At the r2SCAN shifted to the HSE06 gap level, AgSbF6 (silver hexafluoroantimonate(V)) in P42/mcm, tetragonal shows a refractive index at 589 nm (across c) of 1.55 and a refractive index at 589 nm (along c) of 1.54.

According to r2SCAN+rVV10, NpSb (neptunium antimonide) in P4/mmm, tetragonal has an electrons per atom (filled shells, Np 6d) of 2.4, an electrons per atom (filled shells, Np 5f) of 4.1, a band centre from the Fermi level (filled shells, Np 5f) of -1.38 eV, an electrons per atom (filled shells, Sb 5s) of 1.5, a band centre from the Fermi level (filled shells, Sb 5s) of -9.55 eV and an electrons per atom (filled shells, Sb 5p) of 3.3.

According to DFT (r2SCAN), benitoite-type BaSi4O9 has an elastic constant (C11) of 247 GPa, an elastic constant (C12) of 77.5 GPa, an elastic constant (C13) of 94.9 GPa, an elastic constant (C33) of 308 GPa and an elastic constant (C44) of 73.9 GPa.

According to DFT (r2SCAN), Hf3Ni2RhGa3 in P-62m, hexagonal has a volume of 15.7 Å³ per atom.

At the hybrid DFT (HSE06) level, YSc2In3Te6 in C2/m shows a calculated band gap with spin-orbit coupling of 0.00 eV.

According to DFT (r2SCAN), Ti3NiIr2Ga3 in P-62m, hexagonal has a bulk modulus of 189 GPa.

According to DFT (r2SCAN), Tm2Ni2In in Cmmm has a bulk modulus of 90 GPa.

At the DFT (r2SCAN) level, V2Rh3Ge in Cmmm, orthorhombic shows a states at the Fermi level per eV per atom of its element (V 3d) of 0.80, a states at the Fermi level per eV per atom of its element (Rh 4d) of 0.27, a states at the Fermi level per eV per atom of its element (Ge 4s) of 0.029 and a states at the Fermi level per eV per atom of its element (Ge 4p) of 0.087.

According to r2SCAN+rVV10, CaAu2GeS4 in I222, orthorhombic has a nearest neighbours (Ge–S) of 2.25 Å, a nearest neighbours (Au–S) of 2.32 Å and a nearest neighbours (Ca–S) of 2.79 Å.

At the DFT (r2SCAN) level, CuAuGe in P4/nmm shows a nearest neighbours (Au–Ge) of 2.59 Å and a nearest neighbours (Cu–Ge) of 2.65 Å.

According to r2SCAN+U shifted to the HSE06 gap, Na3Mg2CoO6 in C2/m, monoclinic has a calculated onset above band gap of 0.04 eV, an onset of direct absorption at 10 per μm of 2.35 eV, a direct absorption at 589 nm of 0.00 per μm and an efficiency of an ideal solar cell 0.5 μm thick by direct absorption of 18.7 %.

According to r2SCAN with spin–orbit coupling, CsTlAg2Cl4 in I222, orthorhombic has a valence spin splitting of 0.00 meV and a conduction spin splitting of 0.00 meV.

According to DFT (r2SCAN), Cu3Au5 in Cmmm, orthorhombic has a volume of 15.4 Å³ per atom.

At the DFT (r2SCAN) level, Sc3IrCu2 in P-3m1, trigonal shows a mean Bader charge (Sc) of 1.55 e, a mean Bader charge (Ir) of -2.35 e and a mean Bader charge (Cu) of -1.15 e.

At the DFT (r2SCAN) level, Pd4Cu3In in P4/mmm, tetragonal shows an interband ε2 (0.5 eV) of 39, an interband ε2 (0.75 eV) of 27, an interband ε2 (1 eV) of 29, an interband ε2 (1.25 eV) of 26, an interband ε2 (1.5 eV) of 23 and an interband ε2 (2 eV) of 17.

At the r2SCAN+rVV10 level, C8H6EuNO8 in P-1, triclinic shows a magnetic moment of 0.25 μB per atom.